r2SCAN meta-GGA predicts that ErCuW2O8 (space group P-1) has an electronic permittivity of 5.15, an ionic permittivity of 12.8, a refractive index of 2.27, a birefringence of 0.367, a reflectance below the gap of 0.151 and an electronic polarisability of 21.0 Å³ per formula unit.